DFT results

AlGaN2 [Cm] by MS2 (remark: doubtful: it includes the strain energy of another functional's geometry) => energy of mixing from GaN and AlN in the P63mc structure -3.059 meV/atom